Computed values

HSE06 predicts that CaZnAl [P4/nmm, #129] has a calculated Eg of 0.00 eV.
HSE06 gives Ca₂TaO₃ [C2/m, #12] (at the lattice parameters of Ca₂VO₃) (remark: doubtful: a missing or small moment may come from starting with too little spin, or none) a calculated Eg of 0.00 eV.
LDA gives AuCuIn4 [P4/mmm] (+1% biaxial strain in the (110) plane) a calculated Eg of 0.00 eV.
PBEsol gives PdCu2Al [F-43m] a calculated Eg of 0.00 eV.
PBEsol predicts that TiF₂Cl₂ [P2/c, #13] (under 4.5 GPa) has a calculated Eg of 2.44 eV.
HSE12s+SOC gives Ta₂Se₃ [P2₁/m, #11] (+2.4% (100) biaxial strain, out-of-plane dimension fixed) a calculated Eg of 0.00 eV.
HISS gives magnesium aluminum oxide spinel [Fd-3m, #227] (+1% axial strain in the [110] direction) a calculated Eg of 8.28 eV.
r²SCAN gives Zn2GeTe4 [I-42m] (+0.75% uniaxial strain along [100]) a calculated Eg of 0.82 eV.
HSE06+D3(BJ) gives Hf₃S₃SeTe₂ [P31m, #157] a calculated Eg of 0.52 eV.
PBEsol gives Li₂InGaSe₄ [I-4, #82] (ε = +3% along [001], all other strain components zero) a calculated Eg of 1.79 eV.
HSE06 gives Rb₂KTeH [P4/mmm, #123] a calculated Eg of 3.24 eV.
HSE06 gives La₂NiGaC [P4/mmm, #123] a calculated Eg of 0.00 eV.
DD-r²SCANH predicts that cadmium diarsenide [I4₁22, #98] (-4.5% (110) biaxial strain, out-of-plane dimension fixed) has a calculated Eg of 1.28 eV. Experiment gives unstrained CdAs2 (tetragonal, I4122) a band gap of 1.0 eV.
PBEsol0 gives Be4CdZn3Se8 [P3m1] a calculated Eg of 3.13 eV.
r²SCAN predicts that K₂TaSCl₅ [I4mm, #107] (at the lattice parameters of Rb₂TaSCl₅) has a calculated Eg of 2.57 eV.
HSE06 predicts that MgAs₂ [I4₁22, #98] has a calculated Eg of 1.53 eV.